Computed values

| Crystal | System | Method | Remark | Transition level above valence band of In0.5Ga0.5As (+2/+1) [eV] |
|---|---|---|---|---|
| C on Ga's site with added H near the interface of Al2O3 on cation-terminated In0.5Ga0.5As(001) | d = 2.9 Å into In0.5Ga0.5As, measured from interface 1 (Al2O3 on the upper, cation-terminated (001) face of In0.5Ga0.5As) | DFT-r2SCAN | one site in one model; one charge is only metastable; the defect moves or rebonds away from this site; the same calculation in HSE06 missed its lab check | 0.43 |